Calculated properties

Calculations on thermal ALD, film: Ti₅Si₃, starting surface: Ti₅Si₃(0001), mixed Si/Ti termination, pulse sequence: TiCl₄, SiH₃Cl (doses: 10 Pa for 2 s then 100 Pa for 10 s, with 5 s purges) with a mean-field microkinetic model on r²SCAN+rVV10//rev-vdW-DF2 (worse than guessing on published processes) (remark: this model missed its lab check; some by-products' volatility is assumed; no growth of Ti5Si3, with solid TiH2 favoured; that may be false, as this functional puts deposition too far uphill) yield a net Si loading per cycle at T = 100 °C of 0.00 atoms/nm² and a net Ti loading per cycle at T = 100 °C of 0.00 atoms/nm². With DFT (r2SCAN), we obtain for substitutional N on the S site (N_S) in zinc-blende ZnS (F-43m, no. 216) a number of unpaired electrons (q = 0) of 1 and a number of unpaired electrons (q = -1) of 0.0. With ωB97X-D3(BJ), we obtain for the gas-phase ligand exchange Co(Me-amd)2 + Al(CH3)3 → Co(Me-amd)(CH3) + Al(Me-amd)(CH3)2 (Me-amd: N,N'-dimethylacetamidinate) a transition-state entropy at 298 K and 1 bar (relative to the separated reactants, quartet path, step 1 of 2) of -199.2 J/(mol K) and a zero-point contribution to the transition-state enthalpy (relative to the separated reactants, quartet path, step 1 of 2) of 8.1 kJ/mol. With DFT (r2SCAN), we obtain for an O atom (bonded to 3 In and 1 Zn; 3.24 Å from the defect) at interstitial H (charge -1; as H on metal; nearest metals In at 1.9 Å, In at 2.2 Å, Ga at 2.9 Å, Zn at 2.9 Å and In at 3.1 Å) in amorphous oxide with a metal composition of In:Ga:Zn = 10:1:1 (remark: not checked against measurements; a learned potential made the glass; usually not the lowest form at this charge; without the cell's charged background, about 0.2 eV higher per unit of positive charge; with the core hole its sign may differ) an initial-state O 1s core-level binding energy shift relative to the O average in the defect-free film of 0.16 eV and an initial-state O 1s core-level binding energy shift relative to the same atom in the defect-free structure of 0.12 eV. With DFT-PBEsol, we obtain for perovskite SrTiO3 with 7 Ca for Sr in 8 formula units (one quasi-random cell, stress-free, space group Pm, pseudocubic axes a ≤ b ≤ c) (remark: not checked against measurements; the perovskite cell's tilts and polarity may come from its cation order) a max. cell-angle deviation from 90° of 0.8 °. Calculations on vanadium (V, which isn't a vacancy) on Si's site next to a vacancy of C in 4H-SiC (P63mc) (4H polytype, charge 0, spin 1/2, on the hexagonal site of C and the hexagonal site of Si, about Cs symmetry, nucleus: V with 3 C at 2.05 Å, part of the defect and with the most spin) with hybrid DFT (HSE06) (remark: transition-metal guests' couplings missed their lab check; the orbital term is left out, and may be large) yield a weakest principal component of the vanadium-51 hyperfine coupling of -0.13 MHz, an A(⁵¹V) principal value (second largest in magnitude) of -77.1 MHz, a ⁵¹V HFC tensor eigenvalue with the largest absolute value of -156 MHz and a ⁵¹V isotropic HFCC (core polarisation only) of -323 MHz. Calculations on subsurface N_i in Cu(111) (3 N adatoms per cell (5.9 nm⁻²), the most weakly bound one moved to its preferred subsurface site no deeper than 2.15 Å while the rest remain adsorbed) with rev-vdW-DF2 (remark: this atom moved to a lower site on the surface, so it may no longer be the most weakly bound; metastable, as a structure with a displaced host atom lies lower) yield a height of N relative to the top atomic plane of the clean surface of -0.36 angstrom, a nearest N–Cu separation of 1.85 angstrom, a d(N–N) to the nearest other atom of the adlayer of 3.68 angstrom and an atoms-in-molecules (AIM) charge of nitrogen of -1.05 e. Calculations on the third intermediate in the aqueous cleavage of the Si-Si bond of SiF3-Si(SiH3)(GeH3)2 (a cluster model of SiGe) by HF2⁻ (3 further explicit waters, etchant at 1 mol/L, associative path; at this point: with the bond broken and a new group on the center) with B3LYP-D4/C-PCM yield a distance between the central Si and the leaving Si of 4.635 angstrom. Calculations on substitutional Os on the Ti site (Os_Ti) in tetragonal strontium titanate (I4/mcm, no. 140) (charge -1, spin 1/2, about C4h symmetry, nucleus: O with 2 Ti at 1.92 to 1.99 Å and 2 Sr at 2.66 to 2.71 Å, 4.4 Å from the atom with the most spin, mean of 8 alike) with hybrid DFT (HSE06) (remark: some of the distortion may be the host's own) yield a ¹⁷O principal hyperfine coupling constant (smallest in magnitude) of -0.10 MHz, a ¹⁷O HFC principal value Aii (second largest in magnitude) of -0.12 MHz, a ¹⁷O A-tensor eigenvalue of largest magnitude of -0.69 MHz and a core contribution to the ¹⁷O Fermi contact term of 0.16 MHz. Calculations on substitutional C on the O site complexed with substitutional N on the O site (C_O–N_O) in m-zirconia (charge +3, at a 3-fold site of O, C1 symmetry, local vibrational mode: the only one, mainly a stretch of N-C) with HSE06 at r²SCAN's lattice (remark: its lab check passed, but had no case like this) yield a harm. freq. of 2151 cm-1. Calculations on the reaction Al(CH3CH(CH2)CH3)3* + Ni(tmeda)Cl2* → Al(CH3CH(CH2)CH3)3Cl* + Ni(tmeda)Cl* on Al-terminated NiAl(100) (tmeda: tetramethylethylenediamine) with optB88-vdW//rev-vdW-DF2 (remark: the same calculation in rev-vdW-DF2 missed its lab check; only an estimate, as no saddle converged) yield a ΔE‡ from the separately adsorbed reactants of 1.29 eV. With PBEsol at r²SCAN's lattice, we obtain for substitutional Si on the Hf site complexed with the O vacancy (Si_Hf–V_O) in ordered Hf₀.₅Zr₀.₅O₂ (Pc, no. 7) (polar orthorhombic phase, alternating Hf and Zr (001) planes, +2 charge state, 3-fold coordinated O site, C1 symmetry) an average Si–O bond length over 4 bonds to the defect Si of 1.697 angstrom. With r²SCAN+rVV10, we obtain for the etch step (*N)SiF3 + HF(g) → *NH + SiF4(g) (HF breaking the last Si-N back bond; once the site has reacted with 2 HF) on amorphous Si3N4 with 4.3 NH2 and 4.3 NH per nm² (at the Si that starts bonded to F at 1.58, F at 1.58, F at 1.58 and N at 1.67 Å, whose 1.67 Å bond breaks, 1.16 nm² cell) (remark: one patch of a glass that a learned potential made; one site of one small amorphous model; the surface is metastable, as it has a lower form) a ZPE(TS) − ZPE(adsorbed reactant) of -0.05 eV, a ZPE correction to ETS (referenced to the separated reactants) of 0.00 eV and a change in zero-point energy upon adsorption, before reaction of 0.05 eV. With binary-encounter-Bethe (BEB) theory on G0W0 levels//ωB97X-D3(BJ), we obtain for gaseous Mo(O)EtCl (name: chloro(ethyl)oxomolybdenum) (remark: not checked against measurements; a ground state's spin is unsure) an electron collisional ionisation rate coefficient in a Maxwellian plasma with kT_e = 2 eV of 7e-16 m³/s, an electron collisional ionisation rate coefficient in a Maxwellian plasma with kT_e = 3 eV of 4.5e-15 m³/s, an electron collisional ionisation rate coefficient in a Maxwellian plasma with kT_e = 5 eV of 2.5e-14 m³/s and an electron collisional ionisation rate coefficient in a Maxwellian plasma with kT_e = 10 eV of 1.2e-13 m³/s. Calculations on B on N's site next to Be on B's site in h-BN (P63/mmc) (at the measured lattice, charge 0, spin 1/2, about Cs symmetry, nucleus: N with 3 B at 1.49 Å and 1 Be at 1.92 Å, 3.6 Å from the atom with the most spin) with r²SCAN on HSE06 geometries yield a CQ(¹⁴N) of 0.16 MHz and a spin density integrated over the atom's Voronoi cell of 0.009 electrons. Calculations on a Mn substitutional in diamond (carbon) (charge +1, spin 1, about C3v symmetry, nucleus: C with 3 C at 1.51 Å and 1 Mn at 1.77 Å, 1.77 Å from the atom with the most spin, mean of 4 alike) with r²SCAN on HSE06 geometries (remark: in a test radical the isotropic part was over 25% off the all-electron value) yield a ¹³C isotropic hyperfine parameter a_iso of -18.2 MHz and an axial component b of the carbon-13 hyperfine tensor (A∥ = a + 2b) of -1.04 MHz. With DFT-PBEsol, we obtain for Zn segregant at the N-terminated Rh(111)/TiN(111) coincidence interface (Γ = 1/1.00 atoms/nm², 16:13 interface supercell, twisted by 13.9°, TiN lattice strained -0.4% and -0.4%) (remark: the same calculation in r2SCAN missed its lab check; an idealized interface, with no sites tried inside the TiN) a free-surface minus interface segregation energy per solute atom (Rice-Wang, negative = embrittling), with the solute on the Rh fracture surface of -0.30 eV. Calculations on the recoil ejection of Cl from the surface of rearranged form of bare monoclinic HfO2(001), then modified (added HCl: 0.9 per nm²) (Cl atom 0.86 Å below the topmost atom, with 2 Cl-Hf bonds to the surface, 6.909 eV recoil along the outward surface normal, 1.06 nm² cell, 0 K, single trajectory) with r²SCAN molecular dynamics (remark: the fragment may still share charge with the slab where its flight was stopped) yield a magnetisation integrated within the Cl's atomic spheres at t = 8.71 fs of 0.00 μB, a magnetisation integrated within the Cl's atomic spheres at t = 17.71 fs of 0.00 μB, a magnetisation integrated within the Cl's atomic spheres at t = 26.71 fs of 0.00 μB, a magnetisation integrated within the Cl's atomic spheres at t = 37.21 fs of 0.00 μB, a magnetisation integrated within the Cl's atomic spheres at t = 49.21 fs of 0.00 μB and a magnetisation integrated within the Cl's atomic spheres at t = 62.71 fs of 0.00 μB. With r²SCAN on HSE06 geometries, we obtain for substitutional N on the O site complexed with substitutional Ti on the Mg site (N_O–Ti_Mg) in MgO (magnesium oxide) (Fm-3m, no. 225) (charge 0, spin 1/2, about C4v symmetry, nucleus: Ti with 1 N at 1.89 Å and 5 O at 2.13 to 2.20 Å, part of the defect and with the most spin) (remark: transition-metal guests' couplings missed their lab check; much of the isotropic part may be the PAW potential's error; the orbital term is left out, and may be large; in a test radical the isotropic part was over 25% off the all-electron value) an isotropic HFCC of titanium-47 of 33.5 MHz. Calculations on an O atom (bonded to 2 Si at 1.62 to 1.63 Å with an angle of 147°; 2.3 Å from the defect's centre; 4.5 Å into the amorphous SiO2 from the interface) at an O vacancy (charge 0; 5.6 Å into the amorphous SiO2 from the interface) in a stack of SiO2 on Si0.75Ge0.25(001) strained to Si with r²SCAN ΔSCF on HSE06 geometries (remark: atoms' shifts narrowly missed their lab check; one small model of the interface; the alloy is an ordered stand-in) yield a ΔBE (O 1s, same atom, with defect minus without) of -0.09 eV. With rev-vdW-DF2, we obtain for the reaction Rh(Me-amd)(CO)2* → Rh(Me-amd)(CO)* + CO* on Rh(111) precovered with 7.6 CO per nm² (1.57 nm² cell, Me-amd: N,N'-dimethylacetamidinate) (remark: this method missed its lab check on clean surfaces' barriers; any barrier to entering the layer is left out) a transition-state level on the energy profile, with the gas-phase reactant as zero of -2.50 eV. With LAK on r²SCAN geometries, we obtain for an In atom (bonded to 6 O; 2.69 Å from the defect) at interstitial H (charge +1; as a hydroxyl; nearest metals Zn at 2.4 Å, Zn at 2.5 Å, Zn at 2.6 Å, Zn at 2.7 Å and In at 2.7 Å) in amorphous In-Zn oxide (In:Zn = 1:2) (remark: such values missed their lab check, which had only other elements; a learned potential made the glass) a ¹¹⁵In NQCC (C_Q) of -184 MHz. Calculations on the reaction 21/2 ZrSi2(s) + ZrCp2Cl2(g) → 11 ZrSi(s) + 10 SiC(s) + 1/2 ZrCl4(g) + 5 H2(g) with rev-vdW-DF2 (remark: this method missed its lab check, putting depositions too far uphill) yield a reaction energy (electronic) of -4.36 eV, a ΔG_rxn (200 °C, each gas at 1 bar) of -7.23 eV, a ΔG_rxn (300 °C, each gas at 1 bar) of -7.60 eV and a ΔG_rxn (400 °C, each gas at 1 bar) of -7.96 eV. Calculations on substitutional P on the Si site (P_Si) in zircon-type ZrSiO₄ (net magnetization 1 μB (q = 0), 0 μB (q = -1), metastable geometry for q = 0) with DFT (r2SCAN) (remark: one charge is never the lowest (negative U); it has rearranged away from the named sites) yield a mass-weighted lattice relaxation ΔQ between the 0 and -1 charge states of 7.13 amu^½ Å and a largest single-atom relaxation between charge states 0 and -1 of 0.99 angstrom. With HSE06-D3(BJ)//r²SCAN+rVV10, we obtain for the reaction GeH3Cl(g) → GeH3* + Cl* (dissociative adsorption) at the two atoms of one dimer (bare Ge and bare Ge) on Ge(001)-(2×1) with all other surface sites capped by H (in-plane supercell area 2.56 nm²) (remark: r2SCAN+rVV10 missed its lab check on barriers) a ΔE‡ (from the adsorbed state) of 0.49 eV, a transition-state energy relative to the separated reactants of -0.27 eV, a reverse barrier height Eb,rev of 1.88 eV and a max(Ej − Ei) over all states i and later states j of the reaction path of 0.49 eV. With PBEsol ΔSCF on HSE06 geometries, we obtain for an O atom (bonded to 2 Si at 1.64 Å with an angle of 142°; 2.1 Å from the defect's centre; at the Si/SiO2 interface at the channel's lower face) at a Si dangling bond (backed by two Si and one O) with added Cl (charge 0; 0.4 Å into the amorphous SiO2 from the Si/SiO2 interface at the channel's lower face) in a stack of La-doped HfO2/SiO2 on Si(001) (remark: atoms' shifts narrowly missed their lab check; one small model of the interface) an O 1s core-level shift (CLS) referenced to the mean binding energy within the a-SiO₂ on the channel's upper side in the absence of the defect of -1.13 eV, an initial-state ΔEB of O 1s relative to the mean line in amorphous SiO₂ on the channel's upper surface without the defect of -0.07 eV and a final-state part of the O 1s CLS referenced to the defect-free amorphous SiO₂ mean line on the channel's upper face of -1.06 eV. Calculations on the reaction MoF5* + Si* → MoF4* + SiF* on Si-terminated Mo3Si(110) precovered with 8.9 Si per nm² (1.35 nm² cell) with harmonic transition-state theory on optB88-vdW//rev-vdW-DF2 (remark: the same calculation in rev-vdW-DF2 missed its lab check on clean surfaces' barriers; only an estimate, as no saddle converged; may be too fast, as any rise to the separated fragments isn't counted) yield a log10(kf/s⁻¹) at 200 °C, per site at unit coverages of 8.9, a log10(kf/s⁻¹) at 300 °C, per site at unit coverages of 9.8 and a log10(kf/s⁻¹) at 400 °C, per site at unit coverages of 10.3. With HSE06 on r²SCAN geometries, we obtain for an O atom (bonded to 1 In and 2 Ga at 1.88 to 2.16 Å) in amorphous In-Ga oxide (In:Ga = 1:1) (defect-free, quenched sample 5) (remark: such values missed their lab check; a learned potential made the glass) a ¹⁷O quadrupole coupling C_Q (eQV_zz/h) of 5.49 MHz. Calculations on an O atom (bonded to 2 Ga and 1 Zn; 3.31 Å from the defect) at an O vacancy holding one H (charge +1; as H on metal; the missing O was bonded to 2 Ga and 1 Zn; nearest metals Ga at 1.5 Å, Ga at 2.1 Å, Zn at 2.3 Å, Ga at 3.3 Å and Ga at 3.4 Å) in a-GaZnO (Ga:Zn = 1:1) with DFT (r2SCAN) (remark: not checked against measurements; a learned potential made the glass; without the cell's charged background, about 0.2 eV higher per unit of positive charge; with the core hole its sign may differ) yield an initial-state O 1s core-level binding energy shift relative to the O average in the defect-free film of 0.23 eV and an initial-state O 1s core-level binding energy shift relative to the same atom in the defect-free structure of 0.11 eV. Calculations on the NH₃-assisted reaction of H2O with Si(SiH₃)₂(OH)-H (Si cluster model) that breaks the Si–H bond in aqueous solution (plus 3 explicit H2O, etchant conc. 1 M, proceeding associatively on a path other than the lowest found) with r²SCAN-D4/SMD//B3LYP-D4 (remark: this method missed its lab check) yield an overall free-energy barrier ΔG‡ (25 °C, largest climb from the reactants or any earlier minimum) of 55.0 kJ mol⁻¹. Calculations on the transition state for hydrolysis of the Cd-S bond of the Cd(OH)(H₂O)₂-SH cluster model of CdS in water (3 further explicit waters, in pure water, hydrolysis; at this point: Cd-S breaks) with B3LYP-D4/C-PCM yield a d(Cd–S) for the bond to the leaving group of 3.503 angstrom and an absolute value of the imaginary frequency of 59 cm-1. Calculations on Sn substituting for Al at the Σ5 (310)[001] symmetric tilt grain boundary in θ-CuAl2 (solute coverage of 1.1 nm⁻²) with RPBE (remark: not checked against measurements; may include another fault beside the boundary) yield a segregation energy at the most favourable site relative to the corresponding bulk CuAl₂ site, negative if bound of -0.26 eV.